Calculated properties

BaIBr (F-43m)
functional: PBEsol+D3
atomic volume: 41 Å³ per atom

SrHfO3 (R-3c)
functional: SOGGA11-X
theoretical E_gap: 7.9 eV
lab value: SrHfO3 (cubic perovskite, Pm-3m): band gap = 6.1 eV

IrPt2Al3 (Cmmm)
functional: HSE
density of electronic states g(E) within roughly 0.2 eV on either side of the Fermi level: 0.265 states/eV per atom

In4GaAs4P (Imm2)
functional: MACE-MPA-0 (machine-learned potential)
incompressibility: 56 GPa

Mg2TiGa (P4/mmm)
functional: DFT-LDA
density of electronic states g(E) within roughly 0.2 eV on either side of the Fermi level: 0.544 states/eV per atom
average electron speed at the Fermi level: 3.805 10⁵ m/s

ZnPbP2 (I-42d), under biaxial strain of +3% in the (001) plane
functional: r²SCAN
atomic volume: 25 Å³ per atom

Ba4Si3O10 (I4/mmm)
functional: LAK
remark: doubtful: it includes the strain energy of another functional's geometry
ΔE_f: -2.7 eV atom⁻¹

CdZn4Se2Te3 (R3m), -1% strain applied along the [1-100] axis
functional: PET-OMat-S (machine-learned potential)
remark: without LO-TO splitting
highest phonon wavenumber at q = 0 (without LO–TO splitting): 213 cm⁻¹

CsTlIn2I4 (P2/m), -0.5% uniaxial strain along [010]
functional: HSE
theoretical minimum direct energy gap: 2.752 eV

VFe (Pm-3m)
functional: PET-OMat-S (machine-learned potential)
highest zone-center phonon frequency of the computed cell: 296.2 cm⁻¹

NiMoP2 (P63/mmc)
functional: HSE
atomic volume: 13 Å³ per atom

W2Au3Zn (P4/mmm)
functional: HISS
density of electronic states g(E) within roughly 0.2 eV on either side of the Fermi level: 0.475 states/eV per atom

NaTlSSe (I212121)
functional: evGW@r²SCAN
theoretical minimum direct energy gap: 2.306 eV

BaCaSn2Te4 (P2/m)
functional: GGA-PBEsol
average electron effective mass: 0.19 mₑ

K2Ba2BiSb (P-4m2)
functional: optB86b-vdW
theoretical E_gap: 0.9 eV

BaGeAs2O8 (C2/m), under biaxial strain of -2% in the (001) plane
functional: HSE12s
theoretical E_gap: 5.7 eV

Ni5Al (Cmmm), -4.5% strain applied along the [001] axis
functional: r²SCAN
atomic volume: 11 Å³ per atom

Mg2HgZn5Te8 (P3m1)
functional: PET-OMat-S+D3(BJ) (machine-learned potential)
polycrystalline shear modulus in the Voigt-Reuss-Hill approximation: 16.40 GPa
aggregate Young's modulus Y (VRH): 43.68 GPa
elastic stiffness c11: 65.75 GPa
elastic stiffness c12: 33.94 GPa
elastic stiffness c13: 27.48 GPa
elastic stiffness c33: 81.04 GPa

YN2 (C2/c)
functional: r²SCAN
density of electronic states g(E) within roughly 0.2 eV on either side of the Fermi level: 0.481 states/eV per atom
orientationally averaged unscreened plasma frequency: 4.554 eV
directionally averaged resistivity–mean free path product: 11.63 10⁻¹⁶ Ω m²

Cu2NiPt (P4/mmm)
functional: r²SCAN
atomic volume: 12 Å³ per atom

RbLiZnS2 (C2/c)
functional: PBEsol+D3(BJ)
atomic volume: 21 Å³ per atom

RbKPo (I-4m2)
functional: PET-MAD-S 1.6 (machine-learned potential)
alloy formation enthalpy from the Fm-3m parent compounds K2Po and Rb2Po: 10.25 meV atom⁻¹

In4BiSb2Se (I-42m), +2% biaxial strain in the (100) plane
functional: HSE
atomic volume: 36 Å³ per atom

HfTe (P-6m2), at 4 gigapascals
functional: rev-vdW-DF2
theoretical E_gap: 0.0 eV

ordered Sc2Se1.75S1.25 (C2)
functional: DD-RSH-CAM
theoretical minimum direct energy gap: 1.833 eV

CsRbWF6 (P3m1)
functional: r²SCAN
atomic volume: 18 Å³ per atom

B6P2AsSb3 (P3m1)
functional: GGA-PBEsol
atomic volume: 15 Å³ per atom

CaWO4 (P2/c)
functional: DD-RSH-CAM
theoretical E_gap: 6.5 eV

LiPd2Au9 (P-3m1)
functional: HSE
ΔE_f: -0.2 eV atom⁻¹

ordered Ge0.125Si0.875 (P3m1), under biaxial strain of -0.5% in the (10-10) plane
functional: r²SCANh
theoretical E_gap: 0.9 eV

Ge5C3 (R3m), on the lattice of Si5C3
functional: GGA-PBEsol
theoretical E_gap: 0.0 eV

In2SnI4 (C2/m)
functional: BEEF-vdW
remark: doubtful: it includes the strain energy of another functional's geometry
ΔE_f: -0.7 eV atom⁻¹